Simulation summary

Task: estimate the vdW-DF2 result for Au2CuIn4 (space group C2/m, #12) (at p = 1 GPa).
Answer: density of states within about 0.2 eV of the Fermi level 0.387 states/eV per atom

Q: What does LDA (VWN) give for NSc2Ti6 (space group Fm-3m, #225) ([001] axis strained uniaxially by +3%)?
A: The density of states within about 0.2 eV of the Fermi level is 1.352 states/eV per atom.

Task: estimate the AM05 result for Co2NiTi (space group P4/mmm, #123) (at p = 2.5 GPa).
Answer: density of states within about 0.2 eV of the Fermi level 0.966 states/eV per atom, mean Fermi velocity 2.331 10⁵ m/s, spin polarisation near the Fermi level -48.05 % and largest spin moment on one atom 0.872 μB

Q: What does HSE06 hybrid DFT give for XA-type CoFe2Si (+2% (001) biaxial strain) (remark: doubtful: the run may have ended in a false, metastable or unconverged electronic or spin state)?
A: The density of states within about 0.2 eV of the Fermi level is 0.469 states/eV per atom, the spin polarisation near the Fermi level is -45.83 % and the largest spin moment on one atom is 3.015 μB.

Q: What does optB86b-vdW give for Ru3Al2Si (space group Cmmm) (+4.5% biaxial strain in the (100) plane)?
A: The density of states within about 0.2 eV of the Fermi level is 0.631 states/eV per atom.

Task: estimate the r2SCAN+rVV10 result for MoNbSe6W (space group P3m1, #156) (keeping the NbWMoS6 lattice).
Answer: density of states within about 0.2 eV of the Fermi level 0.292 states/eV per atom, shear modulus (Hill average) 59.47 GPa, Young's modulus (Hill average) 150.2 GPa, elastic constant C11 254.3 GPa, elastic constant C12 78.33 GPa and elastic constant C13 51.31 GPa

Task: estimate the DFT-LDA result for ZrAgF6 (space group Fm-3m).
Answer: density of states within about 0.2 eV of the Fermi level 0.709 states/eV per atom

Task: estimate the r2SCAN meta-GGA result for Ni2GeSi (space group Pmc21) (-0.8% uniaxial strain along [100]) (remark: doubtful: the k-mesh, or the interpolation on it, may be too coarse).
Answer: density of states within about 0.2 eV of the Fermi level 0.285 states/eV per atom

Q: What does optB88-vdW give for Ag5In4Ni (space group C2/m, #12) (biaxially strained by +2.4% in the (001) plane, cell otherwise fixed)?
A: The density of states within about 0.2 eV of the Fermi level is 0.451 states/eV per atom.

Q: What does DFT-LDA give for MoS2Se2Ta (space group R3m, #160)?
A: The density of states within about 0.2 eV of the Fermi level is 0.442 states/eV per atom.

Q: What does r2SCAN-L give for Fe2InTaO6 (space group R3)?
A: The density of states within about 0.2 eV of the Fermi level is 1.185 states/eV per atom, the spin polarisation near the Fermi level is -14.32 % and the largest spin moment on one atom is 3.570 μB.

Task: estimate the r2SCAN meta-GGA result for VW3 (space group Immm) (-0.8% biaxial strain in the (010) plane).
Answer: density of states within about 0.2 eV of the Fermi level 0.378 states/eV per atom, mean Fermi velocity 7.151 10⁵ m/s, energy relative to the unstrained cell 3.062 meV/atom and mean in-plane stress, positive in tension -3.895 GPa

Q: What does WC give for GeHf2 (space group I4/mcm, #140) (+0.8% (110) biaxial strain) (remark: doubtful)?
A: The density of states within about 0.2 eV of the Fermi level is 0.419 states/eV per atom.

Q: What does HSE06 hybrid DFT give for Fe2TiZn (space group P4/mmm, #123) (remark: doubtful)?
A: The density of states within about 0.2 eV of the Fermi level is 0.384 states/eV per atom, the spin polarisation near the Fermi level is -35.53 % and the largest spin moment on one atom is 2.722 μB.

Task: estimate the MS2 result for Au2Ga2Mg2Sc (space group R-3m, #166).
Answer: density of states within about 0.2 eV of the Fermi level 0.336 states/eV per atom

Q: What does DFT (PBEsol) give for IrCu4Ag (space group P3m1)?
A: The density of states within about 0.2 eV of the Fermi level is 0.529 states/eV per atom.

Q: What does vdW-DF2 give for Mg2NiGaO6 (space group R3)?
A: The density of states within about 0.2 eV of the Fermi level is 0.556 states/eV per atom, the spin polarisation near the Fermi level is -77.74 % and the largest spin moment on one atom is 0.194 μB.

Task: estimate the DFT-LDA result for Mo3Ti4 (space group Cm, #8).
Answer: density of states within about 0.2 eV of the Fermi level 1.187 states/eV per atom

Task: estimate the DFT-LDA result for AlPt3 (space group Pm-3m, #221) (-1% (111) biaxial strain).
Answer: density of states within about 0.2 eV of the Fermi level 0.658 states/eV per atom and mean Fermi velocity 3.875 10⁵ m/s

Q: What does DFT (PBEsol) give for Ge2NbSi2W (space group C2/m, #12)?
A: The density of states within about 0.2 eV of the Fermi level is 0.260 states/eV per atom.

Q: What does DFT (PBEsol) give for CeCoGeH (space group P4/nmm) (-1.6% biaxial strain in the (110) plane) (remark: doubtful: the average over energy may be far from the value at the Fermi level itself, and can even change the other way)?
A: The density of states within about 0.2 eV of the Fermi level is 1.204 states/eV per atom.

Q: What does WC give for Al4CuIr5 (space group P4/mmm, #123) (-1.5% (001) biaxial strain)?
A: The density of states within about 0.2 eV of the Fermi level is 0.277 states/eV per atom.

Q: What does r2SCAN meta-GGA give for Al4Co5Ta (space group P4/mmm, #123)?
A: The density of states within about 0.2 eV of the Fermi level is 0.347 states/eV per atom.

Task: estimate the DFT (PBEsol) result for C2N3Ta2W3 (space group P3m1, #156).
Answer: density of states within about 0.2 eV of the Fermi level 0.207 states/eV per atom

Q: What does DFT-LDA give for CuI6Ru (space group C2/m, #12)?
A: The density of states within about 0.2 eV of the Fermi level is 1.108 states/eV per atom.

Task: estimate the DFT-LDA result for AlAu7 (space group P2/m).
Answer: density of states within about 0.2 eV of the Fermi level 0.328 states/eV per atom

Q: What does DFT-LDA give for Ta2PdSb3 (space group P-4m2) (on the lattice of Hf2PdSb3)?
A: The density of states within about 0.2 eV of the Fermi level is 0.745 states/eV per atom.

Q: What does DFT (PBEsol) give for Au2In2C3 (space group R3m) (remark: doubtful: the average over energy may be far from the value at the Fermi level itself, and can even change the other way)?
A: The density of states within about 0.2 eV of the Fermi level is 0.397 states/eV per atom.

Q: What does PBEsol+SOC give for FePt2Ti (space group I4/mmm, #139)?
A: The density of states within about 0.2 eV of the Fermi level is 0.640 states/eV per atom, the largest spin moment on one atom is 2.599 μB and the largest orbital moment on one atom, in size is 0.067 μB.

Q: What does r2SCAN meta-GGA give for As2Co2Ti (space group P-3m1, #164) ([1-100] axis strained uniaxially by +1%)?
A: The density of states within about 0.2 eV of the Fermi level is 0.731 states/eV per atom, the energy relative to the unstrained cell is 0.635 meV/atom and the uniaxial stress, positive in tension is 1.535 GPa.

Task: estimate the PBEsol+U+SOC result for NdNiO2 (space group P4/mmm, #123).
Answer: density of states within about 0.2 eV of the Fermi level 0.303 states/eV per atom and largest spin moment on one atom 2.840 μB

Q: What does r2SCAN+rVV10 give for Co5Hf4Y (space group P4/mmm, #123)?
A: The density of states within about 0.2 eV of the Fermi level is 0.903 states/eV per atom.